magnesium hexafluorotitanate [Fm$\bar{3}$m]
functional: PET-MAD-S 1.6 (machine-learned potential)
shear modulus (Hill average): 43.67 GPa
Young's modulus (Hill average): 111.1 GPa
elastic constant C11: 207.6 GPa
elastic constant C12: 17.89 GPa
elastic constant C44: 24.43 GPa
Poisson's ratio (Hill average): 0.272

AgCuSb [F$\bar{4}$3m], -4.5% isotropic strain within the (001) plane
functional: LAK
density of states within about 0.2 eV of the Fermi level: 0.371 states/eV per atom
mean Fermi velocity: 8.724 10⁵ m/s
mean in-plane stress, positive in tension: -3.678 GPa

NaLiMgS2 [P3m1]
functional: MS1
formation energy: -1.5 eV/atom

MgCu2ZnGa2 [P-3m1]
functional: DFT (r2SCAN)
density of states within about 0.2 eV of the Fermi level: 0.253 states/eV per atom
Drude plasma energy (mean over directions): 7.958 eV
Drude plasma energy (in the basal plane): 7.815 eV
Drude plasma energy (along c): 8.237 eV
resistivity times mean free path, ρλ (mean over directions): 9.424 10⁻¹⁶ Ω m²
resistivity times mean free path, ρλ (in the basal plane): 9.714 10⁻¹⁶ Ω m²

AsLiO$_4$Zn [I$\bar{4}$]
functional: SevenNet-l3i5+D3(BJ) (machine-learned potential)
shear modulus (Hill average): 20.56 GPa
Young's modulus (Hill average): 55.09 GPa
elastic constant C11: 73.45 GPa
elastic constant C12: 41.53 GPa
elastic constant C13: 53.77 GPa
elastic constant C33: 74.62 GPa

SrCaZnAs2 [Cmc21], -0.8% biaxial strain in the (100) plane
functional: DD-r2SCANH
calculated band gap: 1.5 eV

Na2ZnSiS2Se2 [Fmm2]
functional: DFT (r2SCAN)
mean electron effective mass: 0.25 m_e

BaISe [C2/m]
functional: hybrid DFT (HSE06)
volume: 40 Å³/atom